Calculated properties

When a neutral Ba vacancy defect (Vac_Ba) in BaCu₂Sb₂ (P4/nmm) (supercell size: 30 atoms, reference: pure elements) is calculated with DFT-PBEsol, the E_form is 3.85 eV.
We ran hybrid DFT (HSE06) on a neutral P vacancy defect (Vac_P) (site 4 of 5) in In₃Al₃P₅Sb (Cm) (supercell size: 36 atoms, reference: pure elements) (remark: doubtful: it includes the strain energy of another functional's geometry) and found that its E_form is 3.62 eV.
When neutral Te on the Bi site (Te_Bi) in a sheet of BiSbTe₃ (supercell size: 20 atoms, reference: pure elements) is calculated with SCAN (remark: doubtful: it includes the strain energy of another functional's geometry), the E_form is 1.02 eV.
We ran hybrid DFT (HSE06) on a neutral In-on-Sc antisite in Y3Sc2InN6 (P2/m) (24-atom cell, from the pure elements) and found that its E_form is 4.47 eV.
When a neutral Rh-on-Mn antisite in Hf2MnRh (P4/mmm) (32-atom cell, from the pure elements) is calculated with r²SCAN+rVV10, the E_form is -1.20 eV.
When a neutral Cl-on-Cu antisite in La5Cu4P4O4Cl2 (I4/mmm) (38-atom cell, from the pure elements) is calculated with hybrid DFT (HSE06) (remark: doubtful: it includes the strain energy of another functional's geometry), the E_form is 0.77 eV.
When a neutral N interstitial in Y2Sc5GaN8 (C222) (32-atom cell, from the pure elements) is calculated with MACE-MPA-0 (machine-learned potential), the E_form is 1.53 eV.
We ran rVV10 on a neutral Hf vacancy defect (Vac_Hf) (site 3 of 3) in Hf₃Ta₂S₂Se₈ (Cm) (supercell size: 30 atoms, reference: pure elements) (remark: doubtful: it relaxed to a cell whose proportions differ from the given one's by over 8%) and found that its E_form is 4.66 eV.
We ran DFT (r2SCAN) on a neutral Ni vacancy defect (Vac_Ni) in NiAl₁₂ (Im-3) (52-atom supercell, Ni-rich conditions) and found that its E_form is 2.04 eV.
When a neutral C interstitial in SrPt6Ga4 (P-6m2) (33-atom cell, from the pure elements) is calculated with r²SCAN+SOC, the E_form is 3.36 eV.
When a neutral Sr vacancy defect (Vac_Sr) in SrPtAuIn (R3m) (supercell size: 32 atoms, reference: pure elements) is calculated with DFT-PBEsol, the E_form is 3.56 eV.
When a neutral Pd vacancy defect (Vac_Pd) in Mg₄Pd₃ (R-3) (28-atom supercell, Mg-rich conditions) is calculated with DFT (LDA) (remark: doubtful: it includes the strain energy of another functional's geometry), the E_form is 0.17 eV.
When a neutral Au-on-Pd antisite (next to 2 Au, 6 Pd and 4 Ta) in Ta3Pd7Au2 (I4/mmm) (24-atom cell, from the pure elements) is calculated with hybrid DFT (HSE06) (remark: doubtful: it includes the strain energy of another functional's geometry), the E_form is 1.01 eV.
We ran r²SCAN+rVV10 on neutral Ni in an interstitial position (Niᵢ) in trigonal BaSi₂ (54-atom supercell, Si-rich conditions) and found that its E_form is 0.86 eV.
We ran revTPSS on a neutral O vacancy (next to 1 As) in BaBAsO5 (P3121) (24-atom cell, from the pure elements) (remark: doubtful: it includes the strain energy of another functional's geometry) and found that its E_form is 1.76 eV.
We ran r²SCAN+D3(BJ)-ATM on a neutral O vacancy in NbOBrI2 (C2) (30-atom cell, from the pure elements) (remark: doubtful: it includes the strain energy of another functional's geometry) and found that its E_form is 4.93 eV.
We ran DFT (LDA) on a neutral La vacancy defect (Vac_La) in LaPSe (Pnma) (supercell size: 24 atoms, reference: pure elements) (remark: doubtful: it includes the strain energy of another functional's geometry) and found that its E_form is 7.19 eV.
When a neutral Sr vacancy defect (Vac_Sr) in Sr₂LuWO₆ (C2/m) (supercell size: 30 atoms, reference: pure elements) is calculated with DFT (r2SCAN), the E_form is 2.15 eV.
When neutral Nb on the Fe site (Nb_Fe) in NbFeCo₄ (F-43m) (supercell size: 24 atoms, reference: pure elements) is calculated with DFT (r2SCAN) (remark: doubtful: it includes the strain energy of another functional's geometry), the E_form is 0.61 eV.
When neutral As on the Sc site (As_Sc) (5-fold site) in Sc₁₀As₃Se₃ (P-62m) (supercell size: 32 atoms, reference: pure elements) is calculated with PET-OMat-S (machine-learned potential), the E_form is -0.18 eV.
When neutral Ge on the Pt site (Ge_Pt) in IrPtGe (F-43m) (supercell size: 24 atoms, reference: pure elements) is calculated with DFT (r2SCAN) (remark: doubtful), the E_form is 1.93 eV.
We ran PET-OMat-S (machine-learned potential) on a neutral Ti vacancy defect (Vac_Ti) (next to 1 Al, 1 Nb, 8 Ru and 4 Ti) in Ti₃Nb₂Ru₆Al (Pmm2) (supercell size: 24 atoms, reference: pure elements) and found that its E_form is 3.23 eV.
We ran DFT-PBEsol on neutral Cu on the Rh site (Cu_Rh) in Rh₂Cu (P-3m1) (27-atom supercell, Rh-rich conditions) and found that its E_form is 0.04 eV.
We ran BEEF-vdW on a neutral P vacancy in In2PBi (I-42d) (32-atom cell, from the pure elements) (remark: doubtful: it includes the strain energy of another functional's geometry) and found that its E_form is 1.26 eV.